We ran linear response in r²SCAN on Mo5Ge2As2 (C2/m) and found that its e-ph coupling parameter λ from the r²SCAN meta-GGA is 0.25.
We ran linear response in r²SCAN on Nd2GeSe (P4/mmm) and found that its e-ph coupling parameter λ from the r²SCAN meta-GGA is 0.15.
When TiMgB4 (P6/mmm) is calculated with linear response in r²SCAN, the e-ph coupling parameter λ from the r²SCAN meta-GGA is 0.34.
When Hf7Te2S (R-3m) is calculated with linear response in r²SCAN, the e-ph coupling parameter λ from the r²SCAN meta-GGA is 0.78.